Simulation summary

Crystal; Space group; System; Method; Remark; Surface formation energy [J/m²]
rhombohedral Mg4PdAu2; R-3m; (0001)-oriented surface, thickness t = 21.9 Å; SOGGA; -; 0.92
monoclinic MgAg8Sn2; C2/m; (110)-oriented surface, thickness t = 11.8 Å; SevenNet-l3i5 (machine-learned potential); -; 0.77
tetragonal Ni4CuAl5; P4/mmm; (110)-oriented surface, thickness t = 8.2 Å; r2SCAN meta-GGA; -; 1.63
tetragonal ordered RuGe0.25Si0.75; P4/mmm; (110)-oriented surface, thickness t = 6.2 Å; PET-OMat-S (machine-learned potential); -; 1.48
orthorhombic BaCdS2; Pnma; (001)-oriented surface, thickness t = 20.7 Å; HSE06 hybrid DFT; doubtful: it includes the strain energy of another functional's geometry; 0.47
hexagonal Y2Zn6Ge3; P-62m; (10-10)-oriented surface, thickness t = 19.4 Å; vdW-DF-cx; doubtful: it includes the strain energy of another functional's geometry; 1.39
tetragonal ordered Ta0.375Nb0.625; P4/mmm; (110)-oriented surface, thickness t = 4.6 Å; HSE06 hybrid DFT; doubtful: it includes the strain energy of another functional's geometry; 2.35
trigonal BaMg2FeH8; P-3m1; (10-10)-oriented surface, thickness t = 3.9 Å; HISS; doubtful: it includes the strain energy of another functional's geometry; 0.50